First-principles data

- amorphous InGaZnO4 (cooled at 270 K/ps), Zn atom (neighbours O at 1.93, 1.95, 2.11 and 2.16 Å; nearest metal Ga at 2.98 Å; 3.5 Å from the defect) at an O vacancy (charge +2; the missing O was bonded to 1 In and 2 Ga; nearest metals Ga at 2.0 Å, In at 2.1 Å, In at 2.8 Å, Ga at 3.0 Å and Ga at 3.1 Å): r2SCAN meta-GGA (remark: not checked against measurements; a learned potential made the glass; without the cell's charged background, about 0.2 eV higher per unit of positive charge; with the core hole its sign may differ) initial-state Zn 1s binding energy relative to the average for zinc in the defect-free film 1.01 eV, Zn 1s binding energy shift without final-state effects, relative to the same atom in the absence of the defect 0.44 eV
- 3/4-ML F-covered GaN(0001) (ML = one F per top Ga), surface area of 1.05 nm² per cell: HSE06//r2SCAN+rVV10 (remark: the polar slab has an unscreened field) E_HOMO of the slab's top half (vs. vacuum level) -8.98 eV, lowest unoccupied eigenvalue of the upper half of the slab, aligned to the vacuum level -4.97 eV
- bare m-ZrO2(001) surface, ordered monolayer of the alcohol C18H38O (R-OH → RO* + H*, R = octadecyl, H* on a surface anion), packing density 2.48 molecules/nm², 2 per supercell: rev-vdW-DF2 (remark: not checked against measurements; the surface may rebuild to a lower form) SAM formation energy per molecule vs the unfunctionalized surface and gas-phase precursor (negative if exothermic) -3.38 eV, SAM formation energy per area vs the unfunctionalized surface and gas-phase precursor (favorable when negative) -8.4 eV/nm²
- amorphous In-Ga-Zn oxide (In:Ga:Zn = 3:2:1), O atom (neighbours Ga at 1.86 Å (which has 4 O), In at 2.19 Å (6 O), In at 2.36 Å (6 O), In at 2.54 Å (6 O)), defect-free, quenched sample 8, 1 eV broadening, energy scale calibrated to ZnO's measured peak: LAK with a full core hole on r2SCAN geometries (remark: not checked against measurements; a learned potential made the glass) oxygen K-edge photoabsorption cross section at peak 1 of 3 0.96 Mb, absolute height of the 2nd of 3 peaks in the oxygen K-edge absorption spectrum 1.09 Mb, O K-edge XAS peak height (absolute cross section, 3rd of 3 peaks) 0.38 Mb
- 4H-silicon carbide, B_Si–O_C, 4H polytype, charge +1, Cs symmetry, local vibrational mode: the 2nd highest of 2, mostly of atoms other than the defect's B and O, in a phonon gap: HSE06 at r2SCAN's lattice (remark: its lab check passed, but had no case like this) harmonic frequency 704 1/cm
- single-layer MoS2 nanosheet, one impact of a neutral 25 eV Ne atom, incident along the normal, aimed at a point 0.1 Å from the highest Mo atom, on a line that passes 1.77 Å from S at the top and 1.80 Å from S at the top, slab at 0 K, at the moment of the greatest force on the projectile: r2SCAN+rVV10 on r2SCAN geometries (remark: not checked against measurements; one trajectory, not a mean) potential energy with respect to the substrate at rest and the projectile at infinite separation 18.82 eV
- otherwise clean AlN(10-10), reaction OH* + H* → O* + H2(g) (elimination from an adsorbed fragment; the group's H leaves with the other site's H, and its O atom bonds to that site) at two bonded surface atoms (Al-OH and N-H), 1.23 nm² cell: r2SCAN+rVV10 (remark: its electronic state is in doubt) ΔZPE‡ -0.24 eV
- amorphous phase of In-Ga-Zn-O with 1:4:1 cation stoichiometry, Ga atom (neighbours O at 1.87, 1.88, 2.00 and 2.17 Å; H at 1.68 Å; nearest metal Ga at 2.94 Å; 1.68 Å from the defect) at an O vacancy holding one H (charge 0; as H on metal; the missing O was bonded to 1 In, 1 Ga and 1 Zn; nearest metals In at 1.9 Å, Ga at 1.9 Å, Zn at 2.3 Å, Ga at 3.5 Å and Ga at 3.7 Å): LAK on r2SCAN geometries (remark: not checked against measurements; a learned potential made the glass; it may ionize in a larger cell; the isotropic part lacks core polarization; this form is never the stable one in HSE06) ⁶⁹Ga isotropic hyperfine coupling constant 450 MHz, principal value of A(⁶⁹Ga) with the smallest magnitude 432 MHz, principal ⁶⁹Ga hyperfine coupling constant of intermediate magnitude 433 MHz, ⁶⁹Ga hyperfine coupling A_zz (largest-magnitude principal value) 485 MHz
- H–Si(100)(2×1) with one Si–H bond per dimer atom, Cu atom (in C5H7CuO2; bonded to 2 O, and to 2 Si of the surface) of the adsorbed product of the step Si-H* + Cu(acac)2 → Si-Cu(acac)* + Hacac, coverage 0.85 × 10¹⁴ cm⁻²: r2SCAN ΔSCF on r2SCAN+rVV10 geometries (remark: not checked against measurements; the product may have lower forms; less sure for a transition metal in a compound) core-level Cu 2p3/2 binding-energy shift (relative to Cu bonded to 2 O and 2 C in gaseous Cu(hfac)(vtms)) -2.23 eV, initial-state part of the Cu 2p3/2 shift (relative to Cu bonded to 2 O and 2 C in gaseous Cu(hfac)(vtms)) 0.03 eV, final-state (screening) part of the Cu 2p3/2 shift (relative to Cu bonded to 2 O and 2 C in gaseous Cu(hfac)(vtms)) -2.26 eV
- K_Ru in a-Ru50Zr50, mean value over the sites sampled: RPBE on r2SCAN geometries (remark: not checked against measurements; a learned potential made the glass) substitutional defect formation energy (bulk K and bulk Ru reservoirs) 4.60 eV
- the aqueous cleavage of the In-P bond of In(OH)2(H2O)-PH2 (a cluster model of InP) by acid hydrolysis with H3O⁺, 6 further explicit waters, etchant at 1 mol/L, hydrolysis: ωB97M-V/C-PCM//B3LYP-D4 (remark: this method missed its lab check; includes the metal's uptake of water; the metal may hold too few waters) relative Gibbs energy of the pre-reactive complex (25 °C, separated reactants as zero) -69.6 kJ/mol, ΔG‡ of the first step (H transfer) measured from the separated reactants at 25 °C 25.2 kJ/mol, Gibbs energy of the reaction intermediate referenced to the infinitely separated reactants (bond still intact, nothing newly coordinated to the metal except water, 25 °C) -45.2 kJ/mol, Gibbs free energy of the product complex relative to the separated reactants at 25 °C -45.7 kJ/mol
- C vacancy with added 4 H near the interface of nitrided SiO2 on the polar faces of 4H-SiC, interface 1, nitrided SiO2 against the Si face ((0001)) of 4H-SiC, 3.8 Å into the 4H-SiC: HSE06 hybrid DFT (remark: one site in one model; a metastable level; this method missed its lab check) trap energy E_T − E_V for the +2/+1 transition, with E_V of 4H-SiC 1.55 eV
- hexagonal La2O3 [P-3m1], C on O's site, net spin 2 μB at charge 0 and 1 μB at charge -1: HISS (remark: the carrier changes its orbital on the way; such barriers missed their lab check, and real ones can be far lower) classical barrier for electron capture at charge state 0 (configuration-coordinate diagram) 0.63 eV, Marcus-theory energy barrier to electron capture, initial charge 0 0.64 eV
- ordered Hf0.5Zr0.5O2 [Pc], S_O defect, O site, CN = 2 Hf + 2 Zr, ⟨d⟩ = 2.19 Å, M = 1 μB (q = +5) and 0 μB (q = +4), metastable geometry for q = +5: HSE06 hybrid DFT (remark: it has rearranged away from the named sites; one charge is never the lowest (negative U); an unsure charge correction; a lower structure may be missing; the host also self-traps holes; such barriers missed their lab check, and real ones can be far lower) E_b,p (classical, CC diagram, q = +4 before capture) 0.18 eV, activation barrier for capture of a hole at charge +4, Marcus model 0.18 eV
- H_i defect in amorphous In-Sn-Zn oxide, cation ratio In:Sn:Zn = 3:1:2, E_F = E_CBM, μ = ½E(H2): HSE06 (relaxed in HSE06) (remark: a learned potential made the glass; not checked against measurements) sample-to-sample standard deviation of E_form at the most favourable site, charge state +1 0.10 eV, standard deviation σ over samples of the formation energy E_f(q = -1) at each sample's most stable site, with q = -1 limited to hydride geometries 0.10 eV
- molybdenum [Im-3m], Mn_Mo-N_i pair, 108-site supercell, pair separation 3.52 Å, 2 common host neighbors, N coordinated by 6 Mo: r2SCAN meta-GGA (remark: not checked against measurements; the functionals find different magnetic states; this functional magnetizes the host in some of these cells, perhaps spuriously; the interaction reaches far, so further shells and periodic images may matter) E_bind (> 0 attractive, < 0 repulsive) 0.153 eV